Computed values

r2SCAN run on beta-Mn-type Mo₃Al₂C (110) surface (remark: on (110), next to Al and Mo) finished: ΔE‡_diss(N₂*, r²SCAN) = 0.65 eV, transition-state energy E_TS for dissociative adsorption of N₂ (r²SCAN) = -0.37 eV, dissociative chemisorption energy of N₂ with fragments on neighbouring sites at the r²SCAN level = -3.01 eV